Calculated properties

We ran r2SCAN meta-GGA on S-substituted InN (P63mc, N-site dopant fraction 2.78%, dopant density 8.9×10²⁰ cm⁻³) (periodically repeated neutral dopants, lattice constants fixed at the undoped r2SCAN values) (remark: not checked against measurements) and found that its average relative change in lattice parameter for an unconstrained cell is 0.539 %, its lattice strain parallel to c on releasing the cell constraint is 0.661 %, its fractional change in lattice spacing normal to c if the supercell were relaxed is 0.478 % and its linear lattice dilation per unit dopant density is 6.05 Å3.
We ran r2SCAN meta-GGA on α-Ga₂O₃ (R-3c) with a 6.25% Si fraction on the Ga sublattice (2.6×10²¹ cm⁻³) (periodically repeated neutral dopants, lattice constants fixed at the undoped r2SCAN values) (remark: not checked against measurements) and found that its average relative change in lattice parameter for an unconstrained cell is 0.083 %, its lattice strain parallel to c on releasing the cell constraint is 0.142 %, its fractional change in lattice spacing normal to c if the supercell were relaxed is 0.053 %, its linear lattice dilation per unit dopant density is 0.32 Å3 and its theoretical band gap change due to dopant-induced lattice strain alone is -0.027 eV.
When Nb-substituted 2H-MoTe₂ (P63/mmc, 4.17% of Mo replaced, N_Nb = 5.4×10²⁰ cm⁻³) (undoped r2SCAN+rVV10 cell shape and volume, layered bulk with periodically placed neutral dopants) is calculated with r2SCAN+rVV10 (remark: not checked against measurements; rough, as the carriers share unlike valleys), the average relative change in lattice parameter for an unconstrained cell is -0.009 %, the lattice strain parallel to c on releasing the cell constraint is -0.587 %, the fractional change in lattice spacing normal to c if the supercell were relaxed is 0.280 %, the linear lattice dilation per unit dopant density is -0.16 Å3 and the theoretical band gap change due to dopant-induced lattice strain alone is -0.038 eV.
When the Fd-3m germanium host with oxygen impurities at 3.12% occupancy of the Ge site (1.4×10²¹ cm⁻³) (periodic array of neutral dopants, at the undoped r2SCAN lattice, site symmetry mm2) is calculated with r2SCAN meta-GGA (remark: the host is distorted throughout the cell; another form is close in energy, and other methods may prefer it), the average relative change in lattice parameter for an unconstrained cell is -0.624 % and the linear lattice dilation per unit dopant density is -4.57 Å3.
We ran r2SCAN meta-GGA on R3m InGaZnO₄ with 11.1% of the Zn atoms replaced by Y (1.4×10²¹ cm⁻³) (crystalline, separate Ga and Zn layers, periodic dopants (q = 0), cell fixed to the undoped r2SCAN lattice) (remark: not checked against measurements) and found that its average relative change in lattice parameter for an unconstrained cell is 0.646 %, its lattice strain parallel to c on releasing the cell constraint is 1.069 %, its fractional change in lattice spacing normal to c if the supercell were relaxed is 0.434 %, its linear lattice dilation per unit dopant density is 4.74 Å3 and its theoretical band gap change due to dopant-induced lattice strain alone is -0.085 eV.
We ran r2SCAN meta-GGA on Ce-doped ZnO (P63mc, 2.78% of Zn sites substituted, 1.2×10²¹ cm⁻³) (periodic array of neutral dopants, at the undoped r2SCAN lattice, site symmetry m) (remark: not checked against measurements; another form is close in energy, and other methods may prefer it) and found that its average relative change in lattice parameter for an unconstrained cell is 0.652 %, its lattice strain parallel to c on releasing the cell constraint is 0.478 %, its fractional change in lattice spacing normal to c if the supercell were relaxed is 0.739 %, its linear lattice dilation per unit dopant density is 5.54 Å3 and its theoretical band gap change due to dopant-induced lattice strain alone is -0.026 eV.
We ran r2SCAN meta-GGA on Si3Ge (P-4m2) with P on 1.04% of the Si sites (3.8×10²⁰ cm⁻³) (ordered alloy, periodic array of neutral dopants, site beside 4 Si, at the undoped r2SCAN lattice, site symmetry -42m) (remark: not checked against measurements; another form is close in energy, and other methods may prefer it; rough, as the carriers share unlike valleys) and found that its average relative change in lattice parameter for an unconstrained cell is -0.068 %, its lattice strain parallel to c on releasing the cell constraint is -0.002 %, its fractional change in lattice spacing normal to c if the supercell were relaxed is -0.100 %, its linear lattice dilation per unit dopant density is -1.79 Å3 and its theoretical band gap change due to dopant-induced lattice strain alone is -0.010 eV.
When InSb:Ge (F-43m, N_Ge = 2.3×10²⁰ cm⁻³, 1.56% of In sites) (host at its undoped r2SCAN+rVV10 lattice constants, with regularly spaced neutral dopants) is calculated with r2SCAN meta-GGA (remark: not checked against measurements), the average relative change in lattice parameter for an unconstrained cell is -0.019 %, the linear lattice dilation per unit dopant density is -0.83 Å3 and the theoretical band gap change due to dopant-induced lattice strain alone is 0.003 eV.
When Hf-doped GaN (P63mc, 6.25% of Ga sites substituted, 2.7×10²¹ cm⁻³) (periodically repeated neutral dopants, lattice constants fixed at the undoped r2SCAN values) is calculated with r2SCAN meta-GGA (remark: not checked against measurements), the average relative change in lattice parameter for an unconstrained cell is 1.055 %, the lattice strain parallel to c on releasing the cell constraint is 1.015 %, the fractional change in lattice spacing normal to c if the supercell were relaxed is 1.075 %, the linear lattice dilation per unit dopant density is 3.84 Å3 and the theoretical band gap change due to dopant-induced lattice strain alone is -0.210 eV.